DFT results

We ran r²SCAN on LiCu2Si (No. 225) (remark: not checked against measurements) and found that its Fermi surface area (both spin channels included) is 33.5 Å⁻², its average Fermi velocity is 11.2 ×10⁵ m/s and its density of states at the Fermi level is 0.216 states/(eV atom).